Relaxed structures from a DFT study of the reaction O-Ta(NtBu)(NEt2)2* + H2O → O-Ta(NtBu)(NEt2)(OH)* + HNEt2 (co-reactant's ligand exchange; following O-H* + Ta(NtBu)(NEt2)3 → O-Ta(NtBu)(NEt2)2* + HNEt2; the grafted Ta is bonded to one O of the surface) on amorphous Ta2O5 with 4.7 OH per nm²

They can include metastable forms and reference structures, such as a clean host or a free molecule. Learned potentials proposed many of the starting structures, and made any amorphous part.

A slab (C8H31N2O67Ta25), relaxed in r2SCAN+rVV10 with the first 49 atoms held:
133
Lattice="11.1278 0 0 -0.443 11.4116 0 0 0 30" pbc="T T F"
H 3.724 9.519 6
H 2.882 7.387 6.176
O 2.842 9.295 6.318
O 2.924 6.495 6.567
H 0.595 9.244 6.573
H 1.854 0.684 7.546
O 0.745 9.534 7.479
H 6.773 5.905 7.679
O 9.882 7.999 7.74
O 7.698 6.181 7.752
O 4.599 10.292 7.785
O 2.536 0.328 8.125
O 4.84 5.154 8.054
Ta 2.679 9.712 8.248
Ta 3.183 6.081 8.387
O 7.596 0.341 8.471
O 9.711 10.951 8.577
H 5.228 4.592 8.747
O 1.61 5.16 8.701
O 10.525 2.332 8.774
O 10.202 5.142 8.752
Ta 9.133 6.652 8.841
O 3.209 7.957 8.753
Ta 5.841 0.005 9.033
O 1.934 2.64 8.963
Ta 10.502 9.309 9.037
O 4.866 1.625 9.154
Ta 9.224 1.087 9.33
Ta 0.372 3.85 9.551
O 7.918 2.576 9.663
O 1.227 9.526 9.707
Ta 3.028 1.444 9.814
O 8.508 8.423 9.819
O 3.427 10.754 9.916
O -0.254 7.551 10.128
O 3.652 5.792 10.381
O 8.093 5.994 10.474
O 5.946 4.169 10.618
O 5.814 10.594 10.649
Ta 7.89 4.029 10.814
O 9.86 3.814 10.904
O 9.649 0.663 11.041
O 5.704 8.032 10.97
O 10.435 9.963 11.014
O 1.763 1.004 11.234
O 3.557 2.826 11.165
O 1.224 3.877 11.188
Ta 7.494 7.897 11.373
O 2.809 8.551 11.393
Ta 0.817 8.438 11.537
Ta 4.332 4.612 11.551
Ta 4.379 9.518 11.611
Ta -0.211 11.408 12.219
O 1.233 6.734 12.366
O 7.722 9.406 12.463
O 3.764 11.214 12.51
O -0.05 2.028 12.555
O 8 3.514 12.586
Ta 1.945 2.711 12.716
O 10.252 8.094 12.745
O 1.004 9.99 12.712
O 5.382 5.51 12.888
Ta 10.036 3.589 12.981
O 2.93 4.595 12.964
O 9.961 5.435 12.981
O 7.709 6.834 12.998
O 4.825 9.014 13.342
O 3.554 2.291 13.707
O 9.706 11.107 13.696
O 1.619 0.872 13.759
O 0.782 3.927 13.812
Ta 1.729 5.847 13.973
Ta 3.468 0.37 14.082
Ta 9.662 7.002 14.088
O 3.028 7.202 14.187
Ta 8.202 10.151 14.166
O 6.699 11.281 14.24
Ta 6.487 5.968 14.333
O 9.394 3.174 14.746
O 0.173 6.609 14.934
O 8.664 8.472 14.96
O 2.873 10.069 15.009
O 8.333 5.685 15.131
Ta 3.978 8.537 15.134
O 6.253 4.348 15.327
O 5.645 7.264 15.258
O 4.819 0.773 15.461
H 3.154 4.598 15.81
O 2.392 5.187 15.782
Ta 8.013 3.775 15.877
Ta 6.527 0.332 16.066
O 5.398 9.687 16.145
O 7.337 2.028 16.209
O 7.999 10.735 16.171
H 6.049 9.086 16.527
H 1.263 4.651 16.839
H 2.972 6.886 16.773
O 3.333 7.789 16.763
H 8.365 10.244 16.915
H -0.214 8.264 16.951
O 0.57 4.27 17.438
O 8.599 4.217 17.562
H 8.464 8.144 17.563
O 6.376 0.152 17.97
C -0.002 8.57 17.976
H -0.044 9.662 18.031
H 10.836 2.04 18.24
H 1.015 8.255 18.212
H 5.537 10.829 18.442
Ta 10.247 4.763 18.513
C 8.698 8.402 18.601
H 9.166 1.856 18.844
N 10.172 6.505 18.844
H 8.605 9.485 18.752
C 10.121 7.936 18.945
C 10.223 1.724 19.091
H 10.402 0.655 19.219
H 7.968 7.913 19.249
N 10.367 3.907 20.29
C 10.593 2.462 20.371
C 10.459 8.346 20.384
H 10.458 9.434 20.485
H 0.513 2.248 20.619
H 0.319 7.973 20.657
H 9.727 7.934 21.081
H 9.985 2.069 21.197
H 1.363 5.295 21.368
H 10.016 5.561 21.491
C 10.468 4.574 21.585
C 0.773 4.719 22.085
H 1.256 3.751 22.224
H 9.875 4.011 22.319
H 0.791 5.241 23.044

A slab (C8H31N2O67Ta25), relaxed in r2SCAN+rVV10 with the first 49 atoms held:
133
Lattice="11.1278 0 0 -0.443 11.4116 0 0 0 30" pbc="T T F"
H 3.724 9.519 6
H 2.882 7.387 6.176
O 2.842 9.295 6.318
O 2.924 6.495 6.567
H 0.595 9.244 6.573
H 1.854 0.684 7.546
O 0.745 9.534 7.479
H 6.773 5.905 7.679
O 9.882 7.999 7.74
O 7.698 6.181 7.752
O 4.599 10.292 7.785
O 2.536 0.328 8.125
O 4.84 5.154 8.054
Ta 2.679 9.712 8.248
Ta 3.183 6.081 8.387
O 7.596 0.341 8.471
O 9.711 10.951 8.577
H 5.228 4.592 8.747
O 1.61 5.16 8.701
O 10.525 2.332 8.774
O 10.202 5.142 8.752
Ta 9.133 6.652 8.841
O 3.209 7.957 8.753
Ta 5.841 0.005 9.033
O 1.934 2.64 8.963
Ta 10.502 9.309 9.037
O 4.866 1.625 9.154
Ta 9.224 1.087 9.33
Ta 0.372 3.85 9.551
O 7.918 2.576 9.663
O 1.227 9.526 9.707
Ta 3.028 1.444 9.814
O 8.508 8.423 9.819
O 3.427 10.754 9.916
O -0.254 7.551 10.128
O 3.652 5.792 10.381
O 8.093 5.994 10.474
O 5.946 4.169 10.618
O 5.814 10.594 10.649
Ta 7.89 4.029 10.814
O 9.86 3.814 10.904
O 9.649 0.663 11.041
O 5.704 8.032 10.97
O 10.435 9.963 11.014
O 1.763 1.004 11.234
O 3.557 2.826 11.165
O 1.224 3.877 11.188
Ta 7.494 7.897 11.373
O 2.809 8.551 11.393
Ta 0.817 8.438 11.537
Ta 4.331 4.611 11.551
Ta 4.379 9.518 11.611
Ta -0.21 11.408 12.219
O 1.233 6.734 12.369
O 7.721 9.407 12.462
O 3.764 11.215 12.509
O -0.05 2.027 12.556
O 8 3.514 12.586
Ta 1.945 2.712 12.716
O 10.251 8.094 12.745
O 1.004 9.989 12.713
O 5.381 5.507 12.89
Ta 10.037 3.59 12.98
O 2.929 4.596 12.964
O 9.96 5.435 12.981
O 7.707 6.834 12.998
O 4.824 9.015 13.342
O 3.554 2.293 13.707
O 9.707 11.107 13.696
O 1.62 0.872 13.759
O 0.782 3.927 13.812
Ta 1.729 5.847 13.976
Ta 3.47 0.372 14.082
Ta 9.661 7.003 14.088
O 3.027 7.203 14.19
Ta 8.202 10.152 14.164
O 6.701 11.285 14.239
Ta 6.486 5.968 14.333
O 9.395 3.175 14.746
O 0.171 6.61 14.935
O 8.662 8.474 14.959
O 2.875 10.072 15.01
O 8.333 5.686 15.132
Ta 3.978 8.539 15.135
O 6.255 4.349 15.33
O 5.643 7.263 15.259
O 4.821 0.774 15.462
H 3.156 4.6 15.813
O 2.391 5.185 15.783
Ta 8.017 3.777 15.878
Ta 6.53 0.335 16.065
O 5.4 9.689 16.143
O 7.341 2.03 16.213
O 8 10.737 16.17
H 6.051 9.088 16.526
H 2.97 6.893 16.779
O 3.331 7.796 16.765
H 1.272 4.656 16.862
H -0.304 8.332 16.918
H 8.36 10.239 16.912
O 0.586 4.282 17.472
H 8.383 8.132 17.538
O 8.608 4.222 17.561
C -0.095 8.637 17.944
O 6.379 0.151 17.97
H -0.167 9.728 18.006
H 0.931 8.349 18.173
H 10.885 2.059 18.387
H 5.537 10.825 18.436
Ta 10.245 4.795 18.515
C 8.613 8.392 18.576
H 8.484 9.471 18.735
H 9.169 1.894 18.847
N 10.145 6.542 18.814
C 10.052 7.97 18.914
C 10.199 1.767 19.189
H 7.901 7.876 19.224
H 10.358 0.702 19.363
N 10.328 3.992 20.315
C 10.38 8.388 20.353
C 10.46 2.542 20.473
H 10.323 9.474 20.463
H 0.261 8.067 20.615
H 0.338 2.307 20.849
H 9.677 7.931 21.052
H 9.75 2.204 21.239
H 8.259 5.399 21.485
H 10.711 5.689 21.464
C 10.291 4.692 21.599
C 8.88 4.807 22.161
H 8.413 3.827 22.276
H 10.937 4.162 22.311
H 8.889 5.294 23.138

A slab (C8H31N2O67Ta25), relaxed in r2SCAN+rVV10 with the first 49 atoms held:
133
Lattice="11.1278 0 0 -0.443 11.4116 0 0 0 30" pbc="T T F"
H 3.724 9.519 6
H 2.882 7.387 6.176
O 2.842 9.295 6.318
O 2.924 6.495 6.567
H 0.595 9.244 6.573
H 1.854 0.684 7.546
O 0.745 9.534 7.479
H 6.773 5.905 7.679
O 9.882 7.999 7.74
O 7.698 6.181 7.752
O 4.599 10.292 7.785
O 2.536 0.328 8.125
O 4.84 5.154 8.054
Ta 2.679 9.712 8.248
Ta 3.183 6.081 8.387
O 7.596 0.341 8.471
O 9.711 10.951 8.577
H 5.228 4.592 8.747
O 1.61 5.16 8.701
O 10.525 2.332 8.774
O 10.202 5.142 8.752
Ta 9.133 6.652 8.841
O 3.209 7.957 8.753
Ta 5.841 0.005 9.033
O 1.934 2.64 8.963
Ta 10.502 9.309 9.037
O 4.866 1.625 9.154
Ta 9.224 1.087 9.33
Ta 0.372 3.85 9.551
O 7.918 2.576 9.663
O 1.227 9.526 9.707
Ta 3.028 1.444 9.814
O 8.508 8.423 9.819
O 3.427 10.754 9.916
O -0.254 7.551 10.128
O 3.652 5.792 10.381
O 8.093 5.994 10.474
O 5.946 4.169 10.618
O 5.814 10.594 10.649
Ta 7.89 4.029 10.814
O 9.86 3.814 10.904
O 9.649 0.663 11.041
O 5.704 8.032 10.97
O 10.435 9.963 11.014
O 1.763 1.004 11.234
O 3.557 2.826 11.165
O 1.224 3.877 11.188
Ta 7.494 7.897 11.373
O 2.809 8.551 11.393
Ta 0.817 8.437 11.537
Ta 4.331 4.611 11.551
Ta 4.378 9.518 11.611
Ta -0.21 11.407 12.219
O 1.234 6.733 12.368
O 7.722 9.41 12.458
O 3.765 11.214 12.511
O -0.049 2.027 12.556
O 8.001 3.515 12.585
Ta 1.946 2.713 12.716
O 10.254 8.095 12.748
O 1.005 9.989 12.712
O 5.382 5.499 12.897
Ta 10.039 3.591 12.977
O 2.928 4.595 12.961
O 9.96 5.437 12.983
O 7.707 6.835 12.998
O 4.823 9.014 13.342
O 3.557 2.293 13.704
O 9.707 11.106 13.697
O 1.622 0.873 13.76
O 0.781 3.928 13.811
Ta 1.729 5.847 13.976
Ta 3.471 0.374 14.083
Ta 9.663 7.003 14.091
O 3.028 7.202 14.186
Ta 8.199 10.152 14.162
O 6.699 11.284 14.246
Ta 6.488 5.968 14.337
O 9.393 3.172 14.741
O 0.175 6.608 14.938
O 8.649 8.472 14.949
O 2.875 10.073 15.01
O 8.339 5.687 15.132
Ta 3.977 8.54 15.134
O 6.262 4.358 15.349
O 5.642 7.265 15.259
O 4.82 0.78 15.464
H 3.21 4.632 15.788
O 2.409 5.169 15.771
Ta 8.03 3.781 15.884
Ta 6.527 0.342 16.069
O 5.395 9.693 16.143
O 7.343 2.035 16.217
O 7.998 10.736 16.175
H 6.059 9.093 16.503
H 1.312 4.456 16.789
H 2.968 6.881 16.765
O 3.319 7.789 16.758
H 8.41 10.285 16.918
H -0.164 8.147 17.075
O 0.637 4.005 17.357
H 9.252 8.149 17.525
O 8.662 4.213 17.555
C 10.256 8.42 17.861
O 6.366 0.16 17.972
H 10.316 9.504 18.009
H 10.804 1.791 18.149
H 5.506 10.845 18.439
Ta 10.377 4.554 18.498
H 9.085 1.746 18.63
H 1.604 7.757 18.813
C 10.104 1.503 18.941
N 10.483 6.267 18.939
H 10.166 0.417 19.032
C 10.592 7.68 19.162
C 0.893 8.025 19.595
H 0.987 9.096 19.792
H 8.579 7.829 19.957
N 10.447 3.611 20.23
C 10.451 2.148 20.275
C 9.598 8.086 20.257
H 9.649 9.161 20.45
H 1.152 7.481 20.506
H 0.31 1.798 20.61
H 9.726 1.812 21.028
H 9.822 7.558 21.186
H -0.129 5.189 21.471
C 10.522 4.212 21.561
H 8.535 5.046 21.616
H 0.042 3.592 22.195
C 9.154 4.372 22.211
H 8.633 3.416 22.293
H 9.25 4.789 23.216

A slab (C8H31N2O67Ta25), relaxed in r2SCAN+rVV10 with the first 49 atoms held:
133
Lattice="11.1278 0 0 -0.443 11.4116 0 0 0 30" pbc="T T F"
H 3.724 9.519 6
H 2.882 7.387 6.176
O 2.842 9.295 6.318
O 2.924 6.495 6.567
H 0.595 9.244 6.573
H 1.854 0.684 7.546
O 0.745 9.534 7.479
H 6.773 5.905 7.679
O 9.882 7.999 7.74
O 7.698 6.181 7.752
O 4.599 10.292 7.785
O 2.536 0.328 8.125
O 4.84 5.154 8.054
Ta 2.679 9.712 8.248
Ta 3.183 6.081 8.387
O 7.596 0.341 8.471
O 9.711 10.951 8.577
H 5.228 4.592 8.747
O 1.61 5.16 8.701
O 10.525 2.332 8.774
O 10.202 5.142 8.752
Ta 9.133 6.652 8.841
O 3.209 7.957 8.753
Ta 5.841 0.005 9.033
O 1.934 2.64 8.963
Ta 10.502 9.309 9.037
O 4.866 1.625 9.154
Ta 9.224 1.087 9.33
Ta 0.372 3.85 9.551
O 7.918 2.576 9.663
O 1.227 9.526 9.707
Ta 3.028 1.444 9.814
O 8.508 8.423 9.819
O 3.427 10.754 9.916
O -0.254 7.551 10.128
O 3.652 5.792 10.381
O 8.093 5.994 10.474
O 5.946 4.169 10.618
O 5.814 10.594 10.649
Ta 7.89 4.029 10.814
O 9.86 3.814 10.904
O 9.649 0.663 11.041
O 5.704 8.032 10.97
O 10.435 9.963 11.014
O 1.763 1.004 11.234
O 3.557 2.826 11.165
O 1.224 3.877 11.188
Ta 7.494 7.897 11.373
O 2.809 8.551 11.393
Ta 0.813 8.435 11.538
Ta 4.331 4.61 11.553
Ta 4.376 9.518 11.611
Ta -0.21 11.407 12.219
O 1.232 6.739 12.369
O 7.716 9.412 12.455
O 3.755 11.212 12.515
O -0.05 2.03 12.551
O 8.007 3.518 12.588
Ta 1.943 2.711 12.712
O 10.227 8.094 12.718
O 0.997 9.984 12.719
O 5.388 5.475 12.909
Ta 10.041 3.596 12.974
O 2.927 4.599 12.964
O 9.974 5.436 12.987
O 7.699 6.831 12.999
O 4.82 9.013 13.342
O 3.544 2.294 13.71
O 9.704 11.113 13.699
O 1.613 0.87 13.752
O 0.791 3.919 13.826
Ta 1.736 5.852 13.979
Ta 3.463 0.373 14.087
Ta 9.663 7.017 14.088
O 3.034 7.195 14.208
Ta 8.198 10.153 14.154
O 6.706 11.294 14.232
Ta 6.494 5.954 14.347
O 9.411 3.169 14.747
O 0.181 6.668 14.907
O 8.666 8.484 14.96
O 2.883 10.077 15.026
O 8.357 5.687 15.134
Ta 3.991 8.543 15.141
O 5.659 7.269 15.252
O 4.84 0.793 15.433
O 6.293 4.36 15.385
O 2.299 5.235 15.829
Ta 8.066 3.786 15.904
H 2.737 4.389 15.964
Ta 6.537 0.359 16.058
H 1.702 2.22 16.123
O 5.407 9.704 16.13
O 7.368 2.042 16.224
O 7.971 10.728 16.163
H 10.706 0.904 16.363
H 6.084 9.112 16.479
H 2.652 0.878 16.831
H 3.028 6.896 16.817
O 3.366 7.806 16.78
H 8.433 10.356 16.918
H 1.126 5.495 17.036
H 0.043 10.947 17.039
C 2.082 1.787 17.052
C 11.097 0.468 17.285
H 2.764 2.496 17.528
O 8.736 4.2 17.574
O 0.426 5.596 17.727
O 6.33 0.173 17.957
H 10.257 0.255 17.952
C 0.911 1.453 17.983
N 0.184 2.65 18.293
H 5.455 10.849 18.395
Ta 10.511 4.22 18.474
H 1.554 11.332 19.074
C 1.443 0.839 19.282
H 9.43 6.308 19.735
H 2.107 1.543 19.788
H 0.614 0.603 19.953
N 10.327 4.533 20.397
H 0.607 6.915 20.418
C 9.852 5.894 20.665
C -0.186 6.835 21.162
H 8.841 2.412 21.322
H 0.142 2.923 21.289
H 10.534 7.831 21.345
H 9.009 5.862 21.367
C 10.556 3.699 21.568
C 9.276 3.056 22.088
H 0.251 6.477 22.095
H 8.532 3.807 22.362
H -0.103 4.294 22.362
H 9.481 2.452 22.974

A slab (C8H31N2O67Ta25), relaxed in r2SCAN+rVV10 with the first 49 atoms held:
133
Lattice="11.1278 0 0 -0.443 11.4116 0 0 0 30" pbc="T T F"
H 3.724 9.519 6
H 2.882 7.387 6.176
O 2.842 9.295 6.318
O 2.924 6.495 6.567
H 0.595 9.244 6.573
H 1.854 0.684 7.546
O 0.745 9.534 7.479
H 6.773 5.905 7.679
O 9.882 7.999 7.74
O 7.698 6.181 7.752
O 4.599 10.292 7.785
O 2.536 0.328 8.125
O 4.84 5.154 8.054
Ta 2.679 9.712 8.248
Ta 3.183 6.081 8.387
O 7.596 0.341 8.471
O 9.711 10.951 8.577
H 5.228 4.592 8.747
O 1.61 5.16 8.701
O 10.525 2.332 8.774
O 10.202 5.142 8.752
Ta 9.133 6.652 8.841
O 3.209 7.957 8.753
Ta 5.841 0.005 9.033
O 1.934 2.64 8.963
Ta 10.502 9.309 9.037
O 4.866 1.625 9.154
Ta 9.224 1.087 9.33
Ta 0.372 3.85 9.551
O 7.918 2.576 9.663
O 1.227 9.526 9.707
Ta 3.028 1.444 9.814
O 8.508 8.423 9.819
O 3.427 10.754 9.916
O -0.254 7.551 10.128
O 3.652 5.792 10.381
O 8.093 5.994 10.474
O 5.946 4.169 10.618
O 5.814 10.594 10.649
Ta 7.89 4.029 10.814
O 9.86 3.814 10.904
O 9.649 0.663 11.041
O 5.704 8.032 10.97
O 10.435 9.963 11.014
O 1.763 1.004 11.234
O 3.557 2.826 11.165
O 1.224 3.877 11.188
Ta 7.494 7.897 11.373
O 2.809 8.551 11.393
Ta 0.809 8.43 11.544
Ta 4.328 4.612 11.552
Ta 4.377 9.513 11.609
Ta -0.21 11.407 12.217
O 1.217 6.764 12.407
O 7.704 9.413 12.458
O 3.752 11.198 12.516
O -0.044 2.034 12.559
O 8.01 3.512 12.588
Ta 1.952 2.715 12.715
O 10.199 8.101 12.707
O 0.992 9.984 12.725
O 5.375 5.506 12.893
Ta 10.039 3.594 12.979
O 2.923 4.591 12.954
O 9.969 5.433 12.986
O 7.692 6.825 12.995
O 4.827 9.004 13.341
O 3.565 2.272 13.681
O 9.7 11.116 13.696
O 1.613 0.87 13.768
O 0.795 3.923 13.845
Ta 1.749 5.839 14.011
Ta 3.458 0.363 14.084
Ta 9.654 7.017 14.076
O 3.087 7.143 14.197
Ta 8.196 10.154 14.153
O 6.696 11.288 14.241
Ta 6.486 5.957 14.332
O 9.406 3.182 14.756
O 0.151 6.673 14.916
O 8.655 8.485 14.956
O 2.884 10.054 15.018
O 8.336 5.688 15.143
Ta 3.999 8.527 15.134
O 6.28 4.318 15.308
O 5.678 7.267 15.269
O 4.818 0.771 15.46
O 2.319 5.308 15.827
Ta 8.023 3.78 15.884
Ta 6.525 0.342 16.061
H 1.701 2.615 16.077
O 5.401 9.686 16.146
O 7.36 2.025 16.214
O 7.982 10.726 16.169
H 10.677 1.387 16.307
H 1.788 4.706 16.36
H 6.089 9.089 16.467
H 3.007 6.836 16.694
H 2.64 1.321 16.848
O 3.349 7.754 16.75
H 8.391 10.275 16.912
H 0.44 0.011 16.971
C 2.056 2.228 17.034
C 11.052 0.941 17.23
H 8.845 7.374 17.351
H 2.729 2.957 17.49
H 0.807 7.206 17.549
O 8.526 4.237 17.613
H 10.199 0.709 17.873
H 10.056 8.558 17.859
O 6.356 0.156 17.969
C 0.875 1.904 17.95
C 9.236 7.926 18.208
N 0.15 3.108 18.283
H 1.616 5.867 18.338
H 5.48 10.831 18.404
C 0.908 6.679 18.505
H 8.442 8.572 18.598
Ta 10.04 4.248 18.854
N 10.767 6.058 18.869
H 1.934 0.342 19.025
C 1.389 1.264 19.244
H 2.453 7.958 19.241
C 9.703 6.971 19.3
H 8.838 6.37 19.63
C 1.465 7.626 19.559
H 0.844 8.516 19.681
H 2.058 1.948 19.768
H 0.553 1.023 19.905
H 10.018 7.523 20.193
H 1.549 7.13 20.528
O 9.434 3.806 20.615
H 9.61 3.026 21.142
